Hf2Te [Cmcm, orthorhombic] by PET-OMat-S (machine-learned potential) => formation enthalpy -0.3 eV per atom
Li3NiO2 [P42/mnm] by r2SCAN => formation enthalpy -1.5 eV per atom